First-principles data

## amorphous phase of InGaZnO4 (270 K/ps quench), O vacancy (charge +1; the missing O was bonded to 2 In, 1 Ga and 1 Zn; nearest metals Ga at 1.9 Å, Zn at 2.0 Å, In at 2.2 Å, In at 2.3 Å and Ga at 3.7 Å)
DFT-r2SCAN results
remark: not checked against measurements; a learned potential made the glass; it may ionize in a larger cell; this form is never the stable one in HSE06
square root of the second central moment of the full EPR spectrum due to In, Ga and H hyperfine interactions: 179.5 mT
second-moment width √M_2 of the full In, Ga and H ESR hyperfine envelope omitting the nucleus with the largest share of M_2: 99.3 mT
spin participation ratio (as a fraction of a cell of about 170 atoms): 0.178